First-principles data

HSE06 hybrid DFT predicts that antimony on the nitrogen site (SbN) in ordered Ba1.5Sr1.5SbN [P63/mmc] has a transition level above valence band (+2/0) of 0.28 eV and a transition level below conduction band (+2/0) of 1.07 eV. r2SCAN meta-GGA predicts that F on O's site next to Ge on La's site in hexagonal La2O3 [P-3m1] (remark: the host may rearrange around F_O–Ge_La(-2)) has a transition level above valence band (0/-2) of 3.67 eV and a transition level above valence band (-2/-4) of 3.67 eV. HSE06 hybrid DFT predicts that a fluorine dopant on a sulfur site (FS) in Ag2BeGeS4 [I-4] has a transition level above valence band (+1/0) of 1.21 eV, a transition level below conduction band (+1/0) of 1.45 eV, a transition level above valence band (0/-1) of 1.27 eV and a transition level below conduction band (0/-1) of 1.39 eV. DD-RSH-CAM predicts that a missing fluorine atom (VF) in C20H4F10O6 [P21/c] (4e Wyckoff site, (x, y, z) = (0.1, 0.03, 0.67)) has a transition level above valence band (+1/0) of 1.43 eV, a transition level below conduction band (+1/0) of 5.52 eV, a transition level above valence band (0/-1) of 4.77 eV and a transition level below conduction band (0/-1) of 2.18 eV.